First-principles data

crystal & symmetry & system & method & result \\
\hline
magnesium mercury oxide MgHgO2 & P3m1 & - & LDA & enthalpy of formation -1.85 eV/atom \\
hafnium titanium vanadium nitride Hf2Ti2VN5 & I4/mmm & +2% biaxial strain parallel to (001), zero out-of-plane strain & GGA-PBE & D(E) averaged from about 0.2 eV below to about 0.2 eV above EF 0.519 states/eV per atom \\